Calculations on the removal of one surface atom as CCl4(g) on diamond(111), with one H on each top C atom, after replacing 4.6 H per nm² by Cl (0.88 nm² cell) with HSE06//r²SCAN+rVV10 (remark: not checked against measurements; an upper bound) yield a removal energy (at the easiest site found, with any ligands taken from the surface) of 11.29 eV. With HSE06//r²SCAN+rVV10, we obtain for the removal of one surface atom as SiBr4(g) on Br/4H-SiC(11-20) at 7.5 Br per nm², starting from the bare surface (1.07 nm² supercell) (remark: not checked against measurements; an upper bound) a removal energy (at the easiest site found, with any ligands taken from the surface) of 2.31 eV. With RPBE//r²SCAN+rVV10, we obtain for the removal of one surface atom as AlF3(g) on rearranged form of fluorinated α-Al2O3(1-102), with terminal F and bridging F, after adsorbing 3.3 HF per nm² (1.22 nm² cell) (remark: not checked against measurements; a rebuilt layer, which a real surface needn't reach; an upper bound) a removal energy (at the easiest site found, with any ligands taken from the surface) of 1.58 eV.